r2SCAN predicts that Na substituting for Mg (site 2 of 2) in ordered Mg0.5Zn0.5O [Pmmn] (x_Na = 25%) has a net spin magnetisation per cell of 1.002 μB and a maximum local spin moment of 0.166 μB.